formula  system  functional  remark  result
bare (100) face of TiN  reaction [C4H9S]* + SiH3(NSi2H6) → NSi2H6* + [C4H9S]SiH3 at a full inhibitor layer of butanethiol (bound by BuSH → C4H9S* + ½ H2; 5.6 per nm²), less one molecule per cell,, lateral cell area: 1.78 nm²  rev-vdW-DF2//r²SCAN+rVV10  not checked against measurements; other bonds change too; the reference layer relaxed to a lower form  ΔE, separated reactants → separated products 1.07 eV
hydroxylated monoclinic HfO2(-111) surface with 2.3 terminal and 2.3 bridging OH groups per nm²  reaction Hf(NMe2)4 → Hf(NMe2)3* + NMe2* (Hf(NMe2)4 = tetrakis(dimethylamido)hafnium) at a full inhibitor layer of (dimethylamino)trimethylsilane (bound by SiMe3(NMe2) + H* → SiC3H9* + C2H7N; 3.1 per nm²), less one molecule per cell,, lateral cell area: 1.31 nm²  ωB97M-V//r²SCAN+rVV10  not checked against measurements; other bonds change too; the reference layer relaxed to a lower form  E(adsorbed products) − E(separated reactants) -0.76 eV